Formula; Symmetry; Theory; Largest acousto-optic figure of merit for longitudinal sound [10⁻¹⁵ s³/kg]; Largest Brillouin figure n⁷p²/ρv [10⁻⁹ m² s/kg]
BaHg2O2; C2/m; r2SCAN; 262.34; 1393.7